Q: What does PBEsol ΔSCF on r²SCAN geometries give for interstitial Ir in monoclinic HfO2 (P21/c) (charge +3, atom: Ir with 6 O at 2.03 to 2.17 Å and 2 Hf at 2.60 Å, part of the defect) (remark: such values missed their lab check, which had only other elements; the frozen core may make Ir's shifts too large)?
A: The Ir 4f binding energy minus that of iridium substituting for hafnium in charge state -1 is 2.01 eV.